First-principles data

clean (001) face of TiSi2 in the C54 structure, F atom (bonded to C; one of 3 alike) of intact adsorbed CF3COOH, at a coverage of 0.64/nm² by RPBE ΔSCF on r2SCAN+rVV10 geometries (remark: its lab check passed, but had no case like this; the thin slab distorts; the surface is metastable, as it has a lower form) => F 1s core-electron binding energy (CEBE) from EF on a scale anchored to one measured line 688.42 eV